Computed values

bcc Bi
functional: r²SCAN+rVV10
plasma frequency ωp: 10.57 eV
Fermi velocity vF (rms): 14.5 ×10⁵ m/s
product of resistivity and mean free path: 6.44 ×10⁻¹⁶ Ω m²

CsTl3Se2 [#12]
functional: HSE
computed energy band gap: 1.02 eV

In2GaNpCl6 [#146]
functional: r²SCAN+rVV10
effective mass of electrons in the (001) plane: 18 m_0
me* along c: 11 m_0

Y5SnS5 [#12]
functional: r²SCAN+rVV10
L* value: 57
a* (CIELAB colour): 5
CIE 1976 b* coordinate: 4
CIE 1976 a,b chroma: 6

BaEu2F8 [C2/m]
functional: r²SCAN shifted to the HSE06 gap
589 nm refractive index for polarization 31° off the c-axis: 1.51
refractive index at 589 nm in a direction 20° from the a axis: 1.53
RI at 589 nm (along b): 1.53

K2NaLiO2 [#72]
functional: r²SCAN
electron effective mass along the a axis: 0.42 m_0
electron effective mass along the b axis: 0.46 m_0
me* along c: 0.48 m_0

ScNi2RuB [P4/mmm]
functional: r²SCAN
average QTAIM atomic volume of Sc: 10.0 Å³
average QTAIM atomic volume of Ni: 13.1 Å³
average QTAIM atomic volume of Ru: 17.7 Å³
average QTAIM atomic volume of B: 7.2 Å³

La2CoNi3 [R-3m]
functional: r²SCAN
shortest Ni–Ni bond length: 2.58 Å
first-neighbor distance r(Co–Ni): 2.59 Å
first-neighbor distance r(La–Co): 3.03 Å